the gas-phase dissociative electron attachment e⁻ + Ti(OtBu)2 → Ti(OtBu)⁻ + OtBu was studied in PBE0-D3(BJ)//ωB97X-D3(BJ) (remark: not checked against measurements), where its 0 K thermochemical threshold energy equals 4.27 eV.
SrHg [#221] (structure optimized with r2SCAN) was studied in r2SCAN with spin–orbit coupling + Boltzmann transport with a constant mean free path (remark: the same calculation in r2SCAN missed its lab check), where its ordinary Hall coefficient R_0 in the weak-field limit at 295 K (negative for electron-like carriers) equals -0.471 ×10⁻¹⁰ m³/C.
A Si atom (in Cl2HSi; bonded to H and 2 Cl, and to Si of the surface) of the adsorbed product of the step Si-H* + SiHCl3 → Si-SiHCl2* + HCl on Si(100)-(2×1) with the dangling bond of every dimer atom saturated by one H (at a coverage of 0.85/nm²) was studied in PBEsol ΔSCF on r2SCAN+rVV10 geometries (remark: its lab check passed, but had no case like this; the product may have lower forms), where its Si 2p3/2 core ionization energy (relative to the vacuum level of the surface with no adsorbate, calibrated using one experimental peak) equals 106.29 eV and its Si 2p3/2 chemical shift referenced to the substrate's own Si 2p3/2 line equals 2.30 eV.
Within ωB97M-V//r2SCAN+rVV10, the etch reaction HfF4(s) + CH3SH(g) → HfF3(SCH3)(g) + HF(g) of HfF4 bulk phase [C2/c] (remark: only r2SCAN+rVV10 has a lab check's verdict) is found to have an overall ΔE per removed atom of 3.72 eV.
The reaction Al* + 3 F* + 3 SiI4(g) → AlI3(g) + 3 SiFI3(g) at the added Al atom (originally bonded to 5 F) on (01-12) face of α-AlF3 after addition of one AlF3 formula unit (1.92 nm² supercell) was studied in rev-vdW-DF2//r2SCAN+rVV10 (remark: r2SCAN+rVV10 missed its lab check on which materials etch), where its overall ΔE per removed atom equals 2.36 eV.
P on Si's site next to a vacancy of O in α-quartz SiO2 [P3221] (net spin 0 μB at charge +3 and 1 μB at charge +2, in a metastable form at charge +2) was studied in HSE06 (remark: it has rearranged away from the named sites; the pair isn't bound at some charges; an unsure charge correction; such energies were too low in their lab check), where its E_em^vert (e⁻ capture, initial q = +3) equals 2.27 eV, its vertical absorption energy for exciting an electron from the defect at charge +2 to the conduction band equals 6.68 eV, its E_em^vert (h⁺ capture, initial q = +2) equals 1.14 eV and its vertical optical transition energy for hole ionization at q = +3 equals 5.56 eV.
Within optB88-vdW//r2SCAN+rVV10, the reaction CoCp2 → C10H9Co* + H* (by C-H scission; CoCp2 = bis(cyclopentadienyl)cobalt) on bare W(110) (1.13 nm² cell) (remark: not checked against measurements) is found to have an energy of the adsorbed products relative to the separated reactants of -2.41 eV.
A C atom (bonded to 3 H and Al, and to Al of the surface) of intact adsorbed AlMe3 on bare (10-10) face of AlN (at a coverage of 1.08/nm²) was studied in HSE06 ΔSCF on r2SCAN+rVV10 geometries (remark: its lab check passed, but had no case like this; at best metastable, as a reacted form is lower), where its C 1s core ionization energy (relative to the vacuum level of the surface with no adsorbate, calibrated using one experimental peak) equals 288.83 eV.
Within binary-encounter-Bethe (BEB) theory on Hartree-Fock orbitals with an ωB97M-V threshold, gaseous MoO2 (name: molybdenum dioxide) (remark: not checked against measurements; Hartree-Fock's electronic state may differ from DFT's) is found to have a total electron-impact ionization cross section at the peak of 7.37 Å² and an electron energy at the peak of the ionisation cross section of 88 eV.
AlH(CH3)2* → Al(CH3)2* + H* on the Al-terminated Al3Ti(110) surface was studied in r2SCAN+rVV10//rev-vdW-DF2 (remark: this method puts whole depositions too far uphill), where its reaction energy with each species adsorbed separately equals 0.07 eV.
wurtzite AlN co-doped with Zn (8.33% of cation sites) and Si (8.33% of cation sites) (film orientation (0001), -3% biaxial strain, single quasi-random Al40Zn4Si4N48 supercell, mono-domain) was studied in r2SCAN+rVV10 (remark: not checked against measurements), where its e33 equals 0.92 C/m², its e31 equals -0.76 C/m², its e15 equals -0.53 C/m² and its e31,f equals -0.99 C/m².
Within HSE06, interstitial H near the interface of amorphous Al2O3 on amorphous InGa3Zn2O8 (1.4 Å into the amorphous InGa3Zn2O8 from interface 2, bonded to 1 O at charge +1, bonded to 2 Ga at charge -1) (remark: one site in one model; one charge is only metastable; this method missed its lab check) is found to have a (+1/0) charge transition level above the VBM of amorphous InGa3Zn2O8 of 5.38 eV, an E_c − E(+1/0), amorphous InGa3Zn2O8 of -2.52 eV, a (+1/0) charge transition level above the VBM of amorphous Al2O3 of 5.00 eV and an E_c − E(+1/0), amorphous Al2O3 of 0.44 eV.
Within r2SCAN-D4//ωB97X-D3(BJ), the gas-phase dissociative ionization e⁻ + SnHCl2 → SnHCl + Cl⁺ + 2 e⁻ (remark: not checked against measurements) is found to have a 0 K thermochemical threshold energy of 15.67 eV.
Within B2GP-PLYP-D3(BJ)//ωB97X-D3(BJ), gas-phase negative ion formation via e⁻ + PtOCl2 → PtOCl + Cl⁻ (remark: not checked against measurements; a ground state's spin is unsure) is found to have a 0 K thermochemical threshold energy of -1.32 eV.
Within r2SCAN, CaCu5-type YCu5 [P6/mmm] (r2SCAN structure) is found to have a ballistic-limit conductance per cross-sectional area, current crossing the (0001) plane of 0.982 ×10¹⁵ S/m², a ballistic-limit conductance per cross-sectional area, current crossing the (10-10) plane of 0.597 ×10¹⁵ S/m², a ballistic-limit conductance per cross-sectional area, current crossing the (11-20) plane of 0.629 ×10¹⁵ S/m² and a ballistic-limit conductance per cross-sectional area, current crossing the (10-11) plane of 0.889 ×10¹⁵ S/m².
the gas-phase dissociation SH(NEt2)⁻ (in loosely held pieces) → SH⁻ + NEt2 was studied in ωB97M-V//ωB97X-D3(BJ) (remark: not checked against measurements), where its energy change on dissociation at 0 K equals 0.43 eV.